DFT results

r2SCAN gives WCuO4 (P2_1/c, #14) a bulk/shear modulus ratio of 2.13, a P-wave velocity VP of 6.27 km/s, a shear wave velocity of 3.37 km/s, a Debye sound velocity vD of 3.76 km/s, a Debye temperature of 504 K and a κph,min of 1.5 W/m·K.